formula & method & remark & adsorption free energy in the harmonic approximation at 200 °C and 10 Pa [eV] & adsorption free energy in the harmonic approximation at 300 °C and 10 Pa [eV] & adsorption free energy in the harmonic approximation at 400 °C and 10 Pa [eV] \\
\hline
IrI3 on Ir(111) & optB88-vdW//rev-vdW-DF2 & the same calculation in rev-vdW-DF2 missed its lab check on binding energies & -4.48 & -4.18 & -3.88 \\
Si-terminated MoSi$_2$(10$\bar{1}$1) slab (hexagonal bulk structure) with MoF$_4$ adsorbed & RPBE//rev-vdW-DF2 & the same calculation in rev-vdW-DF2 missed its lab check on binding energies; the surface itself rearranges & 0.40 & 0.71 & 1.02 \\
Al(CH3CH(CH2)CH3)2Br adsorbed on Al-terminated Al3Ti(110) & optB88-vdW//rev-vdW-DF2 & the same calculation in rev-vdW-DF2 missed its lab check on binding energies; some starts fell apart, so it may be short-lived & 0.05 & 0.36 & 0.66 \\
Ru(CO)$_4$ adsorbate on Ru(0001) & RPBE//rev-vdW-DF2 & the same calculation in rev-vdW-DF2 missed its lab check on binding energies; some starts fell apart, so it may be short-lived & -0.63 & -0.31 & 0.00 \\
N2H4 adsorbed on Mo(111) & r2SCAN+rVV10//rev-vdW-DF2 & the same calculation in rev-vdW-DF2 missed its lab check on binding energies & -0.35 & -0.10 & 0.15 \\
CH$_3$CH$_2$CH$_2$CH$_3$ on the Si/Ti-terminated C54 TiSi$_2$(131) surface (a < b < c setting) & r2SCAN+rVV10//rev-vdW-DF2 & the same calculation in rev-vdW-DF2 missed its lab check on binding energies & 0.40 & 0.65 & 0.90 \\
PH$_3$ adsorbate on Co(0001) & r2SCAN+rVV10//rev-vdW-DF2 & the same calculation in rev-vdW-DF2 missed its lab check on binding energies; some starts fell apart, so it may be short-lived & -0.29 & -0.07 & 0.15 \\
Al(N(CH$_3$)$_2$)2F adsorbed on the Al/Rh-terminated RhAl(110) surface & rev-vdW-DF2 & this method missed its lab check on binding energies & -1.18 & -0.87 & -0.56 \\